Crystal	Symmetry	Case	Method	Remark	Result
beta-silicon nitride	-	Bi_Si, net spin 0 μB at charge -1 and 1 μB at charge -2	HSE06	it has rearranged away from the named sites; such values missed their lab check	relaxation energy (charge -1, from the geometry of charge -2) 1.03 eV; Huang Rhys factor (charge -1, from the geometry of charge -2) 28; effective phonon energy (charge -1, along the -1/-2 configuration coordinate) 31 meV; relaxation energy (charge -2, from the geometry of charge -1) 0.99 eV; Huang Rhys factor (charge -2, from the geometry of charge -1) 32; effective phonon energy (charge -2, along the -1/-2 configuration coordinate) 26 meV
SiF₂I₂* → SiFI₂* + F* on C49 TiSi₂(021) (Si-terminated, a < c < b setting)	-	-	optB88-vdW//rev-vdW-DF2	not checked against measurements	reaction energy (each species adsorbed separately) -0.60 eV
initially bare anatase TiO2(101), after adsorbing 1.7 HF per nm²	-	1.16 nm² cell	r2SCAN+rVV10	-	shift of the vacuum level from the unmodified surface (against the potential deep in the slab) 0.09 eV
carbon (C)	Fd-3m	C recoil, bonded to 4 C, 184-atom cell at 0 K, kicked about 3° off [111], 3° from pointing at a bonded neighbour, on a line that passes 0.1 Å from the C atom 1.5 Å ahead	r2SCAN molecular dynamics	-	farthest excursion of the struck atom (after a recoil of 11.9 eV) 0.56 Å; farthest excursion of the struck atom (after a recoil of 17.2 eV) 0.63 Å; farthest excursion of the struck atom (after a recoil of 24.8 eV) 0.71 Å; farthest excursion of the struck atom (after a recoil of 29.7 eV) 0.75 Å; farthest excursion of the struck atom (after a recoil of 32.6 eV) 0.78 Å; farthest excursion of the struck atom (after a recoil of 35.7 eV) 0.80 Å
amorphous In-Ga oxide (In:Ga = 3:1)	-	In atom (bonded to 6 O; 2.66 Å from the defect) at an O vacancy holding two H (charge +2; as one H on metal and a hydroxyl; the missing O was bonded to 1 In and 2 Ga; nearest metals In at 1.8 Å, Ga at 1.8 Å, Ga at 2.7 Å, Ga at 2.9 Å and Ga at 3.5 Å)	r2SCAN	such values missed their lab check, which had only other elements; a learned potential made the glass	quadrupole coupling C_Q of ¹¹⁵In 140 MHz; field-gradient asymmetry η 0.56
cleavage of chlorine from surface-bound SiBrCl₃, with SiBrCl₂ and Cl both staying adsorbed, on Mo₅Si₃(110) terminated by silicon	-	-	rev-vdW-DF2	this method missed its lab check	activation barrier from the adsorbed reactant 0.50 eV; energy of the transition state relative to the gas-phase reactant 0.07 eV
cleavage of iodine from surface-bound SiHI₂, with SiHI and I both staying adsorbed, on Mo₃Si(110) terminated by silicon	-	-	r2SCAN+rVV10//rev-vdW-DF2	not checked against measurements	reaction energy (each species adsorbed separately) -0.07 eV
non-crystalline Ga-Zn oxide of metal composition Ga:Zn = 2:1	-	Ga atom (bonded to 4 O; to 5 O without the defect; 2.23 Å from the defect) at an O vacancy (charge +2; the missing O was bonded to 3 Ga; nearest metals Ga at 2.0 Å, Ga at 2.2 Å, Ga at 2.4 Å, Zn at 3.1 Å and Ga at 3.1 Å)	LAK on r2SCAN geometries	such values missed their lab check; a learned potential made the glass	quadrupole coupling C_Q of ⁷¹Ga -13.7 MHz